When the complex formed by an O vacancy and an O vacancy in HfO2 (Pca21, #29) (S = 1/2 center of charge -1 and roughly C1 symmetry, on one O site coordinated by 4 Hf at 2.18 Å on average and another by 4 Hf at 2.18 Å on average) is calculated with r²SCAN on HSE06 geometries (remark: this charge is never the stable one; the electron may be partly the host's own), the spin population summed over all Hf atoms is 0.71 electrons and the spin population summed over all O atoms is 0.28 electrons.